1. amorphous In-Zn oxide (In:Zn = 5:1), 12 Zn atoms, defect-free, quenched sample 5: r2SCAN with semicore states (remark: such values missed their lab check; a learned potential made the glass) site-averaged absolute value of C_Q for ⁶⁷Zn (all Zn sites) 20.1 MHz, average absolute nuclear quadrupole coupling constant (C_Q) of ⁶⁷Zn for the 9 sites with 4-fold oxygen coordination 21.6 MHz, average absolute nuclear quadrupole coupling constant (C_Q) of ⁶⁷Zn for the 3 sites with 5-fold oxygen coordination 15.5 MHz
2. amorphous GaZnO_x (Ga/Zn = 1/2), 48 Zn atoms, pristine structure from quench run 6: LAK on r2SCAN geometries (remark: such values missed their lab check; a learned potential made the glass) site-averaged absolute value of C_Q for ⁶⁷Zn (all Zn sites) 22.4 MHz, average absolute nuclear quadrupole coupling constant (C_Q) of ⁶⁷Zn for the 42 sites with 4-fold oxygen coordination 21.6 MHz, average absolute nuclear quadrupole coupling constant (C_Q) of ⁶⁷Zn for the 4 sites with 5-fold oxygen coordination 18.2 MHz
3. amorphous multicomponent oxide with In, Ga and Zn cations in a mole ratio of 10:1:1, 6 Zn atoms, pristine structure from quench run 7: LAK on r2SCAN geometries (remark: such values missed their lab check; a learned potential made the glass) site-averaged absolute value of C_Q for ⁶⁷Zn (all Zn sites) 27.9 MHz
4. amorphous InZnO_x (In/Zn = 2/1), 24 Zn atoms, pristine structure from quench run 7: r2SCAN with semicore states (remark: such values missed their lab check; a learned potential made the glass) site-averaged absolute value of C_Q for ⁶⁷Zn (all Zn sites) 20.5 MHz, average absolute nuclear quadrupole coupling constant (C_Q) of ⁶⁷Zn for the 15 sites with 4-fold oxygen coordination 22.6 MHz, average absolute nuclear quadrupole coupling constant (C_Q) of ⁶⁷Zn for the 9 sites with 5-fold oxygen coordination 16.9 MHz